Calculated properties

## trigonal RuCo2Si6 in No. 164, -1% (11-20) biaxial strain
DFT (r2SCAN) results
remark: doubtful
strain energy Es: 2.293 meV per atom